DFT results

- GaRh4Mg2Ge (P4/mmm, tetragonal): r²SCAN imaginary dielectric function ε2 (interband only) at 0.5 eV 16, imaginary dielectric function ε2 (interband only) at 0.75 eV 17, imaginary dielectric function ε2 (interband only) at 1 eV 20, imaginary dielectric function ε2 (interband only) at 1.25 eV 24, imaginary dielectric function ε2 (interband only) at 1.5 eV 23, imaginary dielectric function ε2 (interband only) at 2 eV 18
- Hf3Fe2Ru (P4/mmm): r²SCAN imaginary dielectric function ε2 (interband only) at 0.5 eV 53, imaginary dielectric function ε2 (interband only) at 0.75 eV 35, imaginary dielectric function ε2 (interband only) at 1 eV 30, imaginary dielectric function ε2 (interband only) at 1.25 eV 28, imaginary dielectric function ε2 (interband only) at 1.5 eV 25, imaginary dielectric function ε2 (interband only) at 2 eV 20
- AlNiSi (R-3m, rhombohedral): r²SCAN imaginary dielectric function ε2 (interband only) at 3 eV 18, imaginary dielectric function ε2 (interband only) at 5 eV 11
- Ir5RhTi2 (Amm2, orthorhombic): r²SCAN imaginary dielectric function ε2 (interband only) at 0.5 eV 83, imaginary dielectric function ε2 (interband only) at 0.75 eV 49, imaginary dielectric function ε2 (interband only) at 1 eV 29, imaginary dielectric function ε2 (interband only) at 1.25 eV 26, imaginary dielectric function ε2 (interband only) at 1.5 eV 32, imaginary dielectric function ε2 (interband only) at 2 eV 34
- Mg4IrBi (C2/c): r²SCAN imaginary dielectric function ε2 (interband only) at 0.5 eV 36, imaginary dielectric function ε2 (interband only) at 0.75 eV 22, imaginary dielectric function ε2 (interband only) at 1 eV 18, imaginary dielectric function ε2 (interband only) at 1.25 eV 15, imaginary dielectric function ε2 (interband only) at 1.5 eV 19, imaginary dielectric function ε2 (interband only) at 2 eV 15
- ZrYLa2As4 (P2/m, monoclinic): r2SCAN+rVV10 imaginary dielectric function ε2 (interband only) at 0.5 eV 2.3, imaginary dielectric function ε2 (interband only) at 0.75 eV 1.2, imaginary dielectric function ε2 (interband only) at 1 eV 0.99, imaginary dielectric function ε2 (interband only) at 1.25 eV 5.5, imaginary dielectric function ε2 (interband only) at 1.5 eV 6.7, imaginary dielectric function ε2 (interband only) at 2 eV 11
- Al4PdIrCa2 (Amm2, orthorhombic): r²SCAN imaginary dielectric function ε2 (interband only) at 0.5 eV 65, imaginary dielectric function ε2 (interband only) at 0.75 eV 39, imaginary dielectric function ε2 (interband only) at 1 eV 25, imaginary dielectric function ε2 (interband only) at 1.25 eV 23, imaginary dielectric function ε2 (interband only) at 1.5 eV 19, imaginary dielectric function ε2 (interband only) at 2 eV 8.4
- Rh7La3P4 (C2/m, monoclinic): r²SCAN imaginary dielectric function ε2 (interband only) at 0.5 eV 44, imaginary dielectric function ε2 (interband only) at 0.75 eV 37, imaginary dielectric function ε2 (interband only) at 1 eV 29, imaginary dielectric function ε2 (interband only) at 1.25 eV 26, imaginary dielectric function ε2 (interband only) at 1.5 eV 24, imaginary dielectric function ε2 (interband only) at 2 eV 20